Calculated properties

compound; symmetry; system; method; remark; energy of substitution [eV]
Al₇P₂AsSb₄; R3m; substitutional Ge impurity at the Sb site (GeSb) (site 1 of 4), 1 out of 16; LDA; doubtful: it includes the strain energy of another functional's geometry; 0.63